| Crystal | Space group | Case | Method | Remark | Result |
|---|---|---|---|---|---|
| Ag₄CuS₂ (silver copper sulfide) | R3̄m, #166 | (0001) face, t_film = 21.3 Å | r²SCAN | - | average nearest-neighbour interatomic distance 2.488 Å; film thickness measured between the outermost atomic centers 19.08 Å; min. internuclear distance 2.226 Å |
| Sr₂MnO₃F(100) surface | P4/nmm, #129 | t_film = 5.7 Å | r²SCAN | not the ground state | average nearest-neighbour interatomic distance 2.119 Å; film thickness measured between the outermost atomic centers 4.058 Å; min. internuclear distance 1.836 Å |
| Zr₂VC (zirconium vanadium carbide) | P6₃/mmc, #194 | (112̄0) face, t_film = 4.8 Å | r²SCAN | doubtful | average nearest-neighbour interatomic distance 2.213 Å; film thickness measured between the outermost atomic centers 3.216 Å; min. internuclear distance 2.066 Å |
| intermetallic CaAuZn₂ | - | film with its surfaces parallel to the (010) planes, ca. 10 Å thick, in the ordered crystal's own setting, outermost Ca sites occupied by Mg | PBEsol | - | average nearest-neighbour interatomic distance 2.641 Å; vertical distance between the top and bottom atoms 7.537 Å; first-neighbor distance from a substitutional site to the film's host atoms 2.750 Å |